Calculated properties

Ru(0001), with a full layer of H in fcc hollows, surface Ru atom (bonded to 2 H and 9 Ru, and to N of the adsorbate; 0.1 Å above the adsorbate-free surface's top heavy atom; one of 2 alike) beside intact adsorbed NH2, coverage 0.99 per nm² by r²SCAN+rVV10 (remark: at best metastable, as a reacted form is lower; a bond of the surface opens) → shortest bond length Ru-H 1.84 Å, longest bond length Ru-H 1.87 Å, shortest bond length Ru-Ru 2.56 Å, longest bond length Ru-Ru 2.80 Å, bond length Ru-N (to the adsorbate) 2.09 Å